According to DFT-r2SCAN, K₂Lu₃Zn₅Ge₅ (P3m1) has a √⟨v_F²⟩ of 4.31 10⁵ m/s and an intermediate plasma frequency ω_p normalized to the smallest ω_p of 8.0. At the DFT-r2SCAN level, FeIr3 (Pm-3m) shows a √⟨v_F²⟩ of 3.72 10⁵ m/s.